| Formula | Method | Smallest direct gap in vertex-corrected quasiparticle self-consistent GW [eV] | Quasiparticle band gap from QSGW including vertex corrections [eV] | measured |
|---|---|---|---|---|
| wurtzite magnesium selenide | QSGW with the vertex | 4.69 | 4.69 | MgSe (zinc blende, F-43m): band gap = 4.05 eV (300 K); MgSe (zincblende, F-43m): band gap = 4.0 eV |